Calculated properties

Q: What does r²SCAN give for Ti substituting for Ni at the (110) antiphase boundary in cubic NiAl intermetallic (Pm-3m) (fault vector 1/2[1-11], slid laterally off the ideal configuration)?
A: The magnetic moment of Ti (far from the fault) is 0.92 μB.